{"formula": "Cd2HgZnSe4", "sg": "Pm", "xc": "HSE06", "calculated band-gap energy [eV]": 1.06}
{"formula": "PbSbSe2I", "sg": "C2/m", "case": "at 6 GPa", "xc": "PBEsol", "calculated band-gap energy [eV]": 0.56}
{"formula": "ZrTa2C3", "sg": "I4/mmm", "case": "+2.4% uniaxial strain along [100], other dimensions held", "xc": "PBEsol", "calculated band-gap energy [eV]": 0.00}
{"formula": "Ca4SnGeSe6", "sg": "C2/m", "xc": "revTPSS", "calculated band-gap energy [eV]": 1.39}
{"formula": "Cr3PtAu4", "sg": "P2/m", "case": "uniaxial [100] strain of +2.4%, laterally clamped", "xc": "HSE06", "calculated band-gap energy [eV]": 0.00}
{"formula": "CSe2", "sg": "P42/mnm", "xc": "B1WC", "calculated band-gap energy [eV]": 3.43}
{"formula": "C4Cl4S3", "sg": "P-1", "case": "-1.5% (001) biaxial strain", "xc": "rVV10", "calculated band-gap energy [eV]": 1.44}
{"formula": "U4ReOsAl6", "sg": "P-3m1", "case": "+3% uniaxial strain along [0001]", "xc": "MS-B86bl", "calculated band-gap energy [eV]": 0.00}
{"formula": "rhombohedral S", "sg": "R-3", "xc": "HSE06+D3", "calculated band-gap energy [eV]": 3.43, "measured": "S (orthorhombic, Fddd): band gap = 2.6 eV"}
{"formula": "Ta3O8", "sg": "Pmma", "case": "-0.75% uniaxial strain along [010]", "xc": "r2SCAN+SOC", "calculated band-gap energy [eV]": 0.00}
{"formula": "COSe", "sg": "R3m", "case": "biaxially strained by +4.5% in the (10-10) plane, cell otherwise fixed", "xc": "HSE06+D3", "calculated band-gap energy [eV]": 5.44}
{"formula": "IrWO4", "sg": "I41md", "case": "uniaxially strained by -0.8% along [100]", "xc": "r2SCAN", "calculated band-gap energy [eV]": 0.00}